Computed values

Formula  Space group  Functional  v<sub>L</sub> (polycrystal) [km s⁻¹]  Isotropic aggregate V<sub>S</sub> [km s⁻¹]  Debye temperature from elastic constants [K]
AuPt<sub>7</sub>  Fm-3m, No. 225  PET-OMat-S (machine-learned potential)  3.784  1.471  197.8
D03 YMg<sub>3</sub>  -  PBEsol  5.324  3.143  360.1
ordered Cs<sub>0.75</sub>Rb<sub>0.25</sub>Te  Pm, No. 6  PBEsol  2.259  1.318  125.7
CuTa<sub>3</sub>  Pm-3n, No. 223  EAM (force field)  3.408  1.543  201.8
ordered Si<sub>1.5</sub>Ge<sub>0.5</sub>C<sub>3</sub>  Cm, No. 8  PBEsol  9.700  5.475  841.0
Ti<sub>3</sub>SiC  Pm-3m, No. 221  PET-OMat-S (machine-learned potential)  7.184  3.475  481.9
ordered Hf<sub>1.5</sub>Zr<sub>0.5</sub>NiGa<sub>3</sub>  R3m, No. 160  PBEsol  4.959  2.816  373.4
SnPt<sub>2</sub>Ca<sub>2</sub>  Immm, No. 71  PBEsol  3.945  2.062  244.8